Computed values

VH$_{2}$(111) grown on Sb$_{2}$Te$_{3}$(0001) / r2SCAN+rVV10 (remark: this method failed a lab check: work of separation) / separation work: 0.29 J/m^2
P-3m1 Ag2F(10-10) on Fm-3m ScS(100) / r2SCAN+rVV10 / separation work: 1.95 J/m^2 / minimum interfacial distance: 1.90 Å / ΔΦ (Ag$_{2}$F relative to ScS): 2.30 eV
YZn(100) grown on ferroelectric orthorhombic ZrO$_{2}$(100) / r2SCAN+rVV10 (remark: this method failed a lab check: work of separation) / separation work: 2.96 J/m^2
tetragonal Cu2ZnGeS4(110) with a cubic ScPtSb(110) overlayer / r2SCAN+rVV10 / separation work: 1.29 J/m^2 / minimum interfacial distance: 2.47 Å / interfacial dipole energy: -0.68 eV